With detailed balance with unit sticking on optB88-vdW//rev-vdW-DF2, we obtain for CH3NC(CH3)NCH2 adsorbed on Ru/Si-terminated CsCl-type RuSi(110) (remark: the same calculation in rev-vdW-DF2 missed its lab check on binding energies) a log10 of the desorption rate constant in s⁻¹ at 200 °C of -5.7, a log10 of the desorption rate constant in s⁻¹ at 300 °C of -1.3 and a log10 of the desorption rate constant in s⁻¹ at 400 °C of 1.7.
Calculations on the gas-phase dissociative ionization e⁻ + C3F6 → CF2CFCF2 + F⁺ + 2 e⁻ (parent molecule: hexafluoropropene) with r2SCAN-D4//ωB97X-D3(BJ) yield a reaction threshold energy from thermochemistry at 0 K of 22.34 eV.
With r2SCAN meta-GGA, we obtain for a Ga atom (bonded to 4 O; 3.67 Å from the defect) at an O vacancy (charge 0; the missing O was bonded to 2 In and 1 Ga; nearest metals In at 1.5 Å, Ga at 1.9 Å, Zn at 3.0 Å, In at 3.1 Å and Ga at 3.4 Å) in low-density a-InGaZnO4 model with ρ = 4.75 g·cm⁻³ (remark: such values missed their lab check; a learned potential made the glass; includes a lasting rearrangement of the glass) a ⁷¹Ga quadrupole coupling constant (C_Q) of -23.0 MHz and an asymmetry parameter of the nuclear quadrupole interaction of 0.12.
With rev-vdW-DF2, we obtain for CH3NCH2CH on the mixed nickel/silicon-terminated NiSi (111) surface (remark: this method missed its lab check) an energy of formation from CH4(g), NH3(g) and H2(g) of 1.55 eV.